DFT results

With DFT (r2SCAN), we obtain for the point defect Br_{F} in rutile magnesium fluoride a Br local moment for q = +1 (PAW sphere) of 0.59 μ_B.